{"formula": "cubic Ag3Zn intermetallic", "sg": "Pm-3m", "case": "neutral vacancy on the zinc sublattice, 32 atoms per supercell", "xc": "GGA-PBEsol", "density of states within about 0.4 eV of the Fermi energy [states/eV per atom]": 0.288}
{"formula": "tetragonal Sr2NbTiO6 (strontium niobium titanium oxide)", "sg": "P4/mmm", "case": "neutral vacancy on the oxygen sublattice (next to 1 Nb and 1 Ti), 30 atoms per supercell", "xc": "GGA-PBE", "density of states within about 0.4 eV of the Fermi energy [states/eV per atom]": 0.304}
{"formula": "NbWS3Te", "sg": "P3m1", "case": "Ta substituting for Nb, 1 in 4", "xc": "r²SCAN", "remark": "doubtful", "density of states within about 0.4 eV of the Fermi energy [states/eV per atom]": 0.447}
{"formula": "Hf3NbN4", "sg": "Pm-3m", "xc": "LAK", "density of states within about 0.4 eV of the Fermi energy [states/eV per atom]": 0.377}
{"formula": "Ti3IrSi4", "sg": "Pm", "xc": "LDA", "density of states within about 0.4 eV of the Fermi energy [states/eV per atom]": 0.583}
{"formula": "Hf5Co4Ni", "sg": "P4/mmm", "xc": "MS2", "density of states within about 0.4 eV of the Fermi energy [states/eV per atom]": 0.639, "spin polarization ratio near the Fermi energy [%]": 39.74}
{"formula": "monoclinic Hf2TiSe6 (hafnium titanium selenide)", "sg": "C2/m", "xc": "optB88-vdW", "density of states within about 0.4 eV of the Fermi energy [states/eV per atom]": 0.199}
{"formula": "Co9Pd5", "sg": "P3m1", "case": "Fe substituting for Co (site 4 of 9), 3.7% Fe", "xc": "GGA-PBEsol", "density of states within about 0.4 eV of the Fermi energy [states/eV per atom]": 1.002, "spin polarization ratio near the Fermi energy [%]": -59.50, "total spin magnetic moment of the cell [μB]": 51.82, "largest atomic spin magnetic moment [μB]": 2.660}
{"formula": "hexagonal magnesium tin nitride", "sg": "P-6m2", "case": "carbon-on-nitrogen substitution (next to 3 Mg and 2 Sn), site fraction 1/16", "xc": "GGA-PBE", "remark": "doubtful", "density of states within about 0.4 eV of the Fermi energy [states/eV per atom]": 0.190}
{"formula": "cubic Laves phase ZrV2", "case": "ruthenium-on-vanadium substitution, site fraction 1/16", "xc": "r²SCAN", "remark": "doubtful", "density of states within about 0.4 eV of the Fermi energy [states/eV per atom]": 1.484}
{"formula": "A15 Nb3Ga", "xc": "SCAN", "density of states within about 0.4 eV of the Fermi energy [states/eV per atom]": 1.125}
{"formula": "GeSi3C3Sn", "sg": "Cm", "case": "P substituting for Si (next to 2 C), 16.7% P", "xc": "vdW-DF-C09", "density of states within about 0.4 eV of the Fermi energy [states/eV per atom]": 0.136}
{"formula": "VPtS2Se2", "case": "2D sheet", "xc": "GGA-PBE", "density of states within about 0.4 eV of the Fermi energy [states/eV per atom]": 0.487, "spin polarization ratio near the Fermi energy [%]": 70.10, "largest atomic spin magnetic moment [μB]": 1.188}
{"formula": "orthorhombic Pd4Pt2Ge3 (palladium platinum germanide)", "sg": "Amm2", "xc": "LDA", "density of states within about 0.4 eV of the Fermi energy [states/eV per atom]": 0.240}
{"formula": "tetragonal KBi2 intermetallic", "sg": "I41/amd", "xc": "GGA-PBE", "remark": "doubtful", "density of states within about 0.4 eV of the Fermi energy [states/eV per atom]": 0.521}
{"formula": "AuBe5-type LuCu5", "case": "neutral vacancy on the copper sublattice (16-fold site), 24 atoms per supercell", "xc": "r²SCAN", "density of states within about 0.4 eV of the Fermi energy [states/eV per atom]": 0.438}